Formula	Space group	Case	Theory	Mean atomic volume [A^3/atom]
BaZrPbO5	C2/c	+1% biaxial strain in the (100) plane	MACE-MPA-0 (machine-learned potential)	17.7